Calculated properties

optB88-vdW//rev-vdW-DF2 predicts that atomic I adsorbed on Si-terminated Mo3Si(110) precovered with 3.7 PF3 per nm² (1.35 nm² cell) (remark: the same calculation in rev-vdW-DF2 missed its lab check on clean surfaces) has a surface binding energy of the adsorbate, Eb (negative if bound) of -2.40 eV and a change in E_ads with respect to the pristine surface (positive = less strongly bound) of 0.15 eV.
ωB97M-V/C-PCM//B3LYP-D4 predicts that the reaction HF + SiH₂F(SiH₃) → SiHF₂(SiH₃) + H₂ in aqueous solution (1 mol dm⁻³ in pure water, undissociated forms, no explicit solvent) (remark: checked against only a few measurements) has a reaction free energy at 25 °C of -113.0 kJ mol⁻¹.
harmonic transition-state theory on rev-vdW-DF2 gives the reaction MoH2(EtCp)2* + O* → MoH2(cyclo[C(CH2CH2)CHCHCHCH])(EtCp)* + OH* on Mo(110) precovered with 9.1 O per nm² (1.75 nm² cell) (remark: this method missed its lab check on clean surfaces' barriers; an adsorbate's ring lies on the surface, and has nearly left its metal; may be too fast, as any rise to the separated fragments isn't counted) a log10 of the forward rate constant in s⁻¹ at 200 °C, per site at unit coverages of -13.7, a log10 of the forward rate constant in s⁻¹ at 300 °C, per site at unit coverages of -9.4 and a log10 of the forward rate constant in s⁻¹ at 400 °C, per site at unit coverages of -6.4.
a mean-field microkinetic model on rev-vdW-DF2 (worse than guessing on published processes) gives thermal ALD of RuAl on Al/Ru-terminated RuAl(110) from Ru(dmbd)(CO)3, then Al(CH3)3 (doses: 10 Pa for 2 s then 100 Pa for 10 s, with 5 s purges, dmbd: 2,3-dimethylbutadiene) (remark: this model missed its lab check; the model has no sink for the precursor's carbon, so any that stays limits growth; no growth of RuAl, with solid C favoured; that may be false, as this functional puts deposition too far uphill; not yet steady) a net Al loading per cycle at T = 100 °C of 0.014 atoms/nm², a net Ru loading per cycle at T = 100 °C of 0.00 atoms/nm², a net Al loading per cycle at T = 200 °C of 0.0078 atoms/nm², a net Ru loading per cycle at T = 200 °C of 0.00 atoms/nm², a net Al loading per cycle at T = 400 °C of 0.026 atoms/nm² and a net Ru loading per cycle at T = 400 °C of 0.00 atoms/nm².
DD-r²SCAN predicts that Pd replacing Zn in B4 ZnO (ground-state structure at each charge state q) (remark: not checked against measurements) has a (+/0) CTL above the VBM of 1.49 eV, a ∂(ε(+1/0) − E_VBM)/∂P of -10 meV/GPa and a pressure coefficient of the (+1/0) transition level relative to the conduction band, as depth below the CBM of 25 meV/GPa.
r²SCAN+rVV10 predicts that the etch step (*N)2(*NH)SiCl + HF(g) + H2O(g) → (*N)2SiClF + *NH2 + H2O(g) (HF breaking the Si-N back bond (to *NH), with H2O as the proton's relay) on (0001)-oriented β-Si₃N₄ capped with Cl and NH at respective areal densities of 6.0 and 6.0 per nm² (supercell cross-section 1.50 nm²) (remark: the path runs on past a lower adduct) has a length of the new silicon–fluorine bond in the reaction product of 1.64 Å and a length of the new nitrogen–hydrogen bond in the reaction product of 1.01 Å.
ωB97X-D3(BJ) predicts that the post-reaction complex of the gas-phase protolysis RhF₅I + HI → RhF₄I₂ + HF (spin doublet) (remark: spin-contaminated; a ground state's spin is unsure) has a ΔS with respect to the free reactants at 298 K and 1 bar of -125.8 J/(mol K).
rev-vdW-DF2 gives the surface step MoCl₄* + SiH₃* → MoCl₃* + SiH₃Cl* on the silicon-terminated (110) face of Mo₅Si₃ (remark: the barrier may be far too high, as the path may not begin at the reactant's lowest pose; the path may not begin at the reactant's pose) a breaking Mo-Cl bond distance at the TS of 2.53 Å, a Cl···Si distance in the TS geometry (bond making) of 2.51 Å, a ν_imag of the transition state (magnitude, slab frozen) of 37 1/cm, a q_Bader(ads) at the TS of -1.13 e and a ZPE correction to Ea,fwd of -0.06 eV.
r2SCAN meta-GGA gives a Zn atom (bonded to 4 O; 3.51 Å from the defect) at an O vacancy (charge 0; the missing O was bonded to 2 Ga and 1 Zn; nearest metals Ga at 1.2 Å, Ga at 1.7 Å, Zn at 2.7 Å, Ga at 3.1 Å and Zn at 3.3 Å) in a-Ga-Zn-O (cation ratio Ga:Zn = 1:1) (remark: such values missed their lab check; a learned potential made the glass) a nuclear quadrupole coupling constant C_Q of ⁶⁷Zn of 17.6 MHz and an EFG tensor asymmetry of 0.48.
r²SCAN on HSE06 geometries predicts that Ge on P's site in zinc-blende GaP [F-43m] (charge 0, spin 1/2, about C1 symmetry, nucleus: P with 4 Ga at 2.35 to 2.37 Å, 3.83 Å from the atom with the most spin) (remark: sensitive to the k-mesh; the isotropic part lacks core polarization) has an isotropic ³¹P hyperfine coupling constant of 20.3 MHz and a ³¹P dipolar HFC A_dip (A∥ = A_iso + 2A_dip) of 11.5 MHz.
r2SCAN meta-GGA gives Ar at an interstitial site in TiSi [Pnma] (lowest-energy site, Ar coordinated by 3 Ti and 1 Si, host Si pushed off lattice sites) a lowest of the three local vibrational mode energies of Ar (host atoms fixed) of 31 meV, a ħω_2 of Ar in the frozen host (ω1 ≤ ω2 ≤ ω3) of 32 meV and a ħω_max of the three Ar modes (fixed host) of 41 meV.
r²SCAN+rVV10 predicts that the reaction O-H* + SiH3(NiPr2) → O-SiH3* + HNiPr2 (first ligand exchange) on AlN(101̄0) with full OH coverage of the surface Al sites and full H coverage of the surface N sites (one per site) (periodic surface cell, 0.93 nm²) (remark: this method missed its lab check on barriers; the saddle may be that of another motion) has a surface reaction barrier from the adsorbed reactant, E_act of 0.64 eV, an ETS − E(separated reactants) of -0.03 eV, an Eb,rev referenced to the adsorbed products of 1.43 eV and an overall energy barrier including desorption (largest rise from any state to a later one) of 0.65 eV.
r²SCAN on HSE06 geometries gives vanadium replacing Zr in baddeleyite (ZrO₂) (charge -2, spin 3/2, about C1 symmetry, nucleus: O with 3 Zr at 2.08 to 2.15 Å, 2.71 Å from the atom with the most spin) an e²qQ/h for ¹⁷O of 1.67 MHz and an integrated spin magnetization in the atom's Voronoi volume of 0.028 electrons.
r²SCAN+rVV10 predicts that CuBiP₂Se₆ monolayer, CuInP₂S₆ structure type (up-polarized, optimized from a polar initial structure) (remark: not checked against measurements; another form is lower than the polar one) has a geometric thickness (between the outermost planes of atomic centers) of 3.58 Å, a 2D electric polarization along the upward surface normal of 2.57 pC/m and an electrostatic potential offset of the upper vacuum from the lower vacuum of 0.290 V.
HSE06 on r²SCAN geometries gives an In atom (bonded to 6 O; 1.88 Å from the defect) at an O vacancy (charge +2; the missing O was bonded to 3 In and 1 Ga; nearest metals In at 1.9 Å, In at 2.2 Å, Ga at 2.4 Å, In at 2.6 Å and In at 3.3 Å) in a-In-Ga-O (cation ratio In:Ga = 3:1) (remark: such values missed their lab check, which had only other elements; a learned potential made the glass) a ¹¹⁵In nuclear quadrupole coupling constant (C_Q) of 366 MHz.
DFT (PBEsol) predicts that the band of the O-H stretch of weakly hydrogen-bonded OH bonded to Si (the lower in wavenumber of 2 such; 4 modes per cell) at the reacting site after the step O-MoOCl3* + NH3 → O-MoOCl2(NH2)* + HCl (earlier: MoOCl4 binds at O-H and loses Cl as HCl) on α-cristobalite SiO2(101) with 4.9 single silanols per nm² (1.6 nm² cell) (remark: not checked against measurements; the product may have lower forms; rough, from few k-points) has a per-cell infrared absorption intensity summed over x and y in the surface plane of 1700 km/mol.
HSE06 hybrid DFT gives In replacing Hf neighboring F replacing O in monoclinic HfO₂ [P2₁/c] (at the O site with 3 Hf neighbors (average distance 2.08 Å), spin moment 1 μB in the +1 charge state and 0 μB in the 0 charge state) (remark: such values missed their lab check) an effective phonon energy at charge +1, +1/0 configuration coordinate of 26 meV, a relaxation energy in charge state 0, from the equilibrium geometry of charge state +1 of 1.25 eV, a S (q = 0, from the q = +1 geometry) of 36, an effective phonon energy at charge 0, +1/0 configuration coordinate of 29 meV and a PL FWHM (0 K, electron capture, initial charge +1) of 0.54 eV.
TASK on r²SCAN geometries gives R3m InGaZnO₄ with 11.1% of the Zn atoms replaced by Ta (1.4×10²¹ cm⁻³) (periodically doped crystal, Ga and Zn segregated by layer, neutral dopants in a Cs configuration, cell held at the pristine r2SCAN size and shape, no spin-orbit interaction) (remark: the same calculation in HSE06 missed its lab check; another form is close in energy, and other methods may prefer it) a c-axis optical effective mass of the undoped host at the same electron density in the rigid-band approximation of 1.08 m_e and a Drude effective mass transverse to the c axis of the dopant-free host with the same number of electrons in rigid bands of 0.531 m_e.
RPBE//r²SCAN+rVV10 predicts that initially bare Ag(111), after adsorbing 27.8 H per nm² (0.86 nm² cell) (remark: a rebuilt layer, which a real surface needn't reach; r2SCAN+rVV10 missed its lab check on level shifts) has a work function (WF) of 4.71 eV and a Φ(modified) − Φ(unmodified) of 0.45 eV.
r²SCAN with semicore states predicts that an O atom (bonded to 1 In and 3 Zn at 1.91 to 2.25 Å) in amorphous oxide with a metal composition of In:Ga:Zn = 1:1:4 (non-defective cell, melt-quench realization 5) (remark: such values missed their lab check; a learned potential made the glass) has a NQCC C_Q for ¹⁷O of 3.72 MHz.
PBEsol ΔSCF on HSE06 geometries predicts that a Hf atom (bonded to 6 O at 1.97 to 2.19 Å; 2.7 Å from the defect's centre; 1.7 Å into the monoclinic HfO2 from the interface) at interstitial H (charge +1; 0.2 Å into the monoclinic HfO2 from the interface) in a stack of monoclinic HfO₂(001) slab supported on non-crystalline SiO₂ (remark: atoms' shifts narrowly missed their lab check; one small model of the interface; the frozen core made Hf's shifts 21% too large in test molecules) has a Hf 4f binding energy shift with respect to the same atom without the defect of 0.71 eV, a Hf 4f core-level shift in the initial-state approximation, with respect to the same atom in the absence of the defect of 0.72 eV and a core-hole screening contribution to the Hf 4f shift with respect to the same atom in the absence of the defect of -0.01 eV.
r2SCAN meta-GGA predicts that an O atom (bonded to 1 Ga and 2 Zn; 3.21 Å from the defect) (the lower in coupling of 2 such) at two interstitial H from a split H2 (charge 0; as one H on metal and a hydroxyl; the metals nearest to either H are Zn at 1.7 Å, Zn at 1.7 Å, Zn at 2.3 Å, Ga at 2.4 Å and Ga at 2.6 Å) in low-density a-InGaZnO₄ model with ρ = 5.53 g·cm⁻³ (remark: such values missed their lab check; a learned potential made the glass) has a NQCC C_Q for ¹⁷O of 3.52 MHz and an EFG tensor asymmetry of 0.47.
HSE06 on r²SCAN geometries predicts that a Zn atom (bonded to 5 O; 3.87 Å from the defect) at an O vacancy holding one H (charge +1; as H on metal; the missing O was bonded to 4 Zn; nearest metals Zn at 1.8 Å, Zn at 1.8 Å, Zn at 2.0 Å, Zn at 2.4 Å and Zn at 3.1 Å) in amorphous In-Zn oxide (In:Zn = 1:2) (remark: such values missed their lab check; a learned potential made the glass) has a nuclear quadrupole coupling constant C_Q of ⁶⁷Zn of -12.2 MHz.
HISS gives a Si•(O₂Si) dangling bond near the Si(111)/SiO₂ boundary (1.4 Å into the amorphous SiO2 from interface 1, total charge +1, reaction: Si-H → bare Si + H in a nearby bond) (remark: one path at one site in one model; the same calculation in HSE06 missed its lab check) an energy of the transition state relative to the neutral passivated site alone and a hole at the valence-band edge of Si of 2.91 eV and a final-state total energy relative to the neutral passivated site plus a hole at the Si valence-band top of 2.30 eV.